First-principles data

pair of neutral Si and Ta atoms in vacuum, ΔE = E_pair − ΣE_atom, lowest electronic state identified
functional: scalar-relativistic LDA
remark: not checked against measurements; lacks spin-orbit coupling, which matters here
potential energy of interaction with the atoms 0.9 Å apart: 180.8 eV
potential energy of interaction with the atoms 1 Å apart: 114.2 eV
potential energy of interaction with the atoms 1.1 Å apart: 71.38 eV
potential energy of interaction with the atoms 1.2 Å apart: 44.62 eV
potential energy of interaction with the atoms 1.3 Å apart: 27.88 eV
potential energy of interaction with the atoms 1.4 Å apart: 17.13 eV

the gas-phase ion-pair formation e⁻ + AuMe(NH3) → Au(NH3)⁺ + CH3⁻ + e⁻
functional: B2GP-PLYP-D3(BJ)//ωB97X-D3(BJ)
remark: not checked against measurements
thermochemical threshold at 0 K: 10.20 eV

non-crystalline Al2O3 with 7.2 surface OH groups per square nanometer, reaction O-H* + Mo(MeCp)(CO)2(NO) → O-Mo(CO)2(NO)* + MeCpH (Mo(MeCp)(CO)2(NO) = dicarbonyl(methylcyclopentadienyl)(nitrosyl)molybdenum) at a full inhibitor layer of bis(dimethylamino)dimethylsilane (bound by SiMe2(NMe2)2 + H* → SiC4H12N* + C2H7N; 1.8 per nm²), less one molecule per cell,, 1.11 nm² surface unit cell, gas-phase pressure of 10 Pa
functional: transition-state theory on rev-vdW-DF2//r2SCAN+rVV10
remark: not checked against measurements; one patch of a glass that a learned potential made; the slab has a lower form; with estimated vibrations
log10 of the forward rate constant from the adsorbed state (s⁻¹) at 250 °C: -1.1

Ga (single atom) / free-standing pristine 1L 1H-TaS2, adsorption minimum, periodically repeated 48-atom sheet
functional: rev-vdW-DF2
vacuum level on the atom's side minus Fermi level: 5.59 eV

Fe:Hf0.5Zr0.5O2 in the antipolar Pbca phase, 12.5 cation% Fe, with compensating V_O on 3.12% of O sites, relaxed lattice parameters and positions (zero stress), one Hf14Zr14Fe4O62 SQS, no configurational averaging
functional: DFT-PBEsol
remark: not checked against measurements
shortest edge length of the pseudo-cubic unit cell: 5.013 angstrom
intermediate pseudocubic lattice constant: 5.025 angstrom
longest pseudocubic axis: 5.194 angstrom

thermal ALD of Mo on Mo(110) from Mo(C6H6)2, then NH3, then H2, doses: 10 Pa for 2 s then 100 Pa for 10 s then 100 Pa for 10 s, with 5 s purges
functional: a mean-field microkinetic model on optB88-vdW//rev-vdW-DF2 (worse than guessing on published processes)
remark: this model missed its lab check; the model has no sink for the precursor's carbon, so any that stays limits growth; no growth of Mo, with solid MoC favoured; that may be false, as this functional puts deposition too far uphill; a gap in growth may be false, as a full layer can jam in the model
net Mo growth per cycle at 300 °C: 0.0067 atoms/nm²

an extra Ru atom in amorphous Nb2O5, mean over cells' lowest sites
functional: DD-PBE0 on r2SCAN geometries
remark: not checked against measurements; a learned potential made the glass
(+4/+3) level relative to the valence band maximum: 2.18 eV
(+3/+2) level relative to the valence band maximum: 2.58 eV

ionization equilibrium [Ce(SO4)2(H2O)6]⁻ ⇌ H⁺ + [Ce(SO4)2(OH)(H2O)5]²⁻ in water, ligand, in any protonation state: sulfate
functional: ωB97M-V/C-PCM//B3LYP-D4 with no outer waters and a literature proton hydration energy
remark: the same calculation in ωB97M-V/SMD missed its lab check
dissociation constant (pKa, 25 °C): 12.4

clean Ru(0001) surface, surface Ru atom (bonded to 9 Ru, and to S of the adsorbate; level with the adsorbate-free surface's top heavy atom) beside reacted thiophene (rearranged), at a coverage of 0.99/nm²
functional: r2SCAN+rVV10
remark: other products may be lower
d_min(Ru–Ru): 2.58 angstrom
longest Ru–Ru bond length: 2.75 angstrom
interatomic distance of the Ru-S bond (substrate to adsorbate): 2.32 angstrom

single Fe atom on free-standing ML 1T-HfSe2 with a top-bottom Se vacancy pair at the shortest possible separation
functional: rev-vdW-DF2 on r2SCAN+rVV10 geometries
remark: not checked against measurements; the empty opening is metastable; assumes that the spin changes freely
ΔE‡ for passage through the sheet, relative to the landing site: 0.88 eV

aqueous conversion of [SnF3(H2O)3]⁺ (octahedral, singlet) to [SnF3(H2O)4]⁺ (pentagonal bipyramidal, singlet), H₂O(l) used to balance the equation
functional: LC-ωPBE-D3(BJ)/SMD//B3LYP-D4 with no outer waters
remark: not checked against measurements
ΔG° at 25 °C: 31.6 kJ/mol

gas-phase dissociative electron attachment e⁻ + SiMe2(NMe2) → SiMe(NMe2) + CH3⁻
functional: ωB97M-V//ωB97X-D3(BJ)
remark: not checked against measurements
thermochemical threshold at 0 K: 1.89 eV